* intermetallic Nb<sub>2</sub>Ga<sub>3</sub>Pd<sub>3</sub> [C222]: DFT (PBEsol) (remark: doubtful: the cell and its end members may not have kept one structure) ΔH<sub>mix</sub> relative to NbPd<sub>3</sub> (I4/mmm) and NbGa<sub>3</sub> (I4/mmm) 86.38 meV per atom